Calculations on a (001) slab of FeSr2O4 (about 12 Å thick, orientation given in the ordered crystal's axes, with lead in place of the outermost strontium) with PBE yield an electron work function of 3.64 eV. With PBEsol, we obtain for a (010) slab of SnAlY2Si2 [C2/m] (6.2-Å-thick slab) an electron work function of 3.76 eV. Calculations on the (10-10) surface of Zr2TiN3 [P-3m1] (5.5 Å film) with PBE yield an electron work function of 3.62 eV. With PBEsol, we obtain for a (100) slab of Co3V [I4/mmm] (5.2-Å-thick slab) (remark: doubtful) an electron work function of 4.68 eV.